{"compound": "uncovered GaN(101̄0) substrate", "system": "one impact of a neutral 15 eV Ar atom, normal incidence, impact line 1.79 Å from a top N atom and 1.80 Å from a Ga atom 0.3 Å below the top, slab at 0 K, at peak force on the projectile", "method": "r2SCAN+rVV10 on r2SCAN geometries", "remark": "not checked against measurements; one trajectory, not a mean", "potential energy (relative to the slab at rest and the projectile far away) [eV]": 9.84}
{"compound": "clean W(110)", "system": "one impact of a neutral 75 eV Ar atom, incidence along the surface normal, lateral distance 0.87 Å to an W at the top and 0.84 Å to an W 2.1 Å below the top, slab temperature 0 K, at peak projectile force", "method": "r²SCAN", "remark": "not checked against measurements; one trajectory, not a mean", "potential energy (relative to the slab at rest and the projectile far away) [eV]": 39.91}
{"compound": "restructured a-Si₃N₄ with NH₂ and NH", "system": "one impact of a neutral 25 eV O atom, impacting along the normal, in-plane distances 1.12 Å from N (4.2 Å below the top) and 0.41 Å from Si (5.2 Å below the top), at 0 K, when the force on the projectile peaks", "method": "RPBE on r2SCAN geometries", "remark": "not checked against measurements; one trajectory, not a mean; a learned potential made the glass", "potential energy (relative to the slab at rest and the projectile far away) [eV]": 12.30}
{"compound": "amorphous SiO2 with 1.4 free OH per nm²", "system": "one impact of a neutral 25 eV Kr atom, incident along the normal, on a line that passes 0.34 Å from O 0.6 Å below the top and 1.46 Å from Si 1.2 Å below the top, slab at 0 K, at the moment of the greatest force on the projectile", "method": "r2SCAN+rVV10 on r2SCAN geometries", "remark": "not checked against measurements; one trajectory, not a mean; a learned potential made the glass", "potential energy (relative to the slab at rest and the projectile far away) [eV]": 5.88}
{"compound": "initially bare Si(100), with buckled dimers (p(2×2)), after adding 13.5 F per nm²", "system": "one impact of a neutral 25 eV Ne atom, incident along the normal, on a line that passes 0.72 Å from F 1.0 Å above the top and 1.81 Å from Si 0.2 Å below the top, slab at 0 K, at the moment of the greatest force on the projectile", "method": "PBEsol on r2SCAN geometries", "remark": "not checked against measurements; one trajectory, not a mean", "potential energy (relative to the slab at rest and the projectile far away) [eV]": 9.09}
{"compound": "free-standing SLG", "system": "one impact of a neutral 15 eV Ar atom, normal incidence, impact line 1.10 Å from one top C atom and 1.11 Å from another top C atom, slab at 0 K, at peak force on the projectile", "method": "RPBE on r2SCAN geometries", "remark": "not checked against measurements; one trajectory, not a mean", "potential energy (relative to the slab at rest and the projectile far away) [eV]": 9.56}
{"compound": "clean Mo(110)", "system": "one impact of a neutral 25 eV Xe atom, θi = 0° from the normal, aim point 0.1 Å off the topmost Mo, impact parameter b = 0.10 Å (top Mo) and 1.47 Å (Mo, 2.1 Å deep), T_slab = 0 K, at peak projectile force F_max", "method": "RPBE on r2SCAN geometries", "remark": "not checked against measurements; one trajectory, not a mean", "potential energy (relative to the slab at rest and the projectile far away) [eV]": 12.59}
{"compound": "hydroxylated m-HfO₂(1̄11) (2.3 terminal + 2.3 bridging OH nm⁻²) after 4.6 nm⁻² OH → F exchanges", "system": "one impact of a neutral 25 eV Ar atom, incident at 0° to the surface normal, trajectory 1.81 Å and 0.91 Å from two O atoms at depths of 0.2 Å and 1.0 Å below the top respectively, 0 K slab, snapshot at peak projectile force", "method": "RPBE on r2SCAN geometries", "remark": "not checked against measurements; one trajectory, not a mean", "potential energy (relative to the slab at rest and the projectile far away) [eV]": 15.49}
{"compound": "clean Cu(111)", "system": "one impact of a neutral 25 eV Xe atom, normal incidence, impact line 0.71 Å from one top Cu atom and 1.90 Å from another top Cu atom, slab at 0 K, at peak force on the projectile", "method": "PBEsol on r2SCAN geometries", "remark": "not checked against measurements; one trajectory, not a mean", "potential energy (relative to the slab at rest and the projectile far away) [eV]": 8.43}
{"compound": "freestanding 1L h-BN", "system": "one impact of a neutral 25 eV Ne atom, incident along the normal, aimed at a point 0.1 Å from the highest B atom, on a line that passes 0.10 Å from B at the top and 1.38 Å from N at the top, slab at 0 K, at the moment of the greatest force on the projectile", "method": "PBEsol on r2SCAN geometries", "remark": "not checked against measurements; one trajectory, not a mean", "potential energy (relative to the slab at rest and the projectile far away) [eV]": 14.81}
{"compound": "bare TiN(100)", "system": "one impact of a neutral 50 eV Ar atom, incident along the normal, aimed at a point 0.1 Å from the middle of the widest gap between the top atoms, on a line that passes 1.40 Å from N at the top and 1.58 Å from N at the top, slab at 0 K, at the moment of the greatest force on the projectile", "method": "PBEsol on r2SCAN geometries", "remark": "not checked against measurements; one trajectory, not a mean", "potential energy (relative to the slab at rest and the projectile far away) [eV]": 19.34}